Computed values

| crystal | system | theory | remark | result |
|---|---|---|---|---|
| P on the Si site at the (114)[1-10] symmetric tilt grain boundary in C11b MoSi2 | ground-state solute position, one solute per 0.81 nm² of boundary | r2SCAN meta-GGA | - | nearest Mo neighbour distance from the P solute 2.46 angstrom; nearest Si neighbour distance from the P solute 2.71 angstrom; Q_Bader(P solute) -0.74 e; V_Vor(P solute) 14.4 Å^3 |
| P-doped Σ19 (116)[1-10] symmetric tilt grain boundary in bcc Mo | ground-state solute position, one solute per 0.61 nm² of boundary | r2SCAN meta-GGA | - | nearest Mo neighbour distance from the P solute 2.48 angstrom; Q_Bader(P solute) -1.20 e; V_Vor(P solute) 13.5 Å^3 |
| P segregant at the Ti-terminated Mo(110)/TiN(111) coincidence interface | energetically preferred site, 0.98 nm² of interface per solute atom, 14:13 surface cells matched at 0.8°, mismatch strain of 0.2% and -2.7% taken up by TiN | r2SCAN meta-GGA | an idealized interface, with no sites tried inside the TiN | nearest Mo neighbour distance from the P solute 2.60 angstrom; nearest Ti neighbour distance from the P solute 2.68 angstrom; nearest N neighbour distance from the P solute 3.55 angstrom; Q_Bader(P solute) -1.22 e; V_Vor(P solute) 15.7 Å^3 |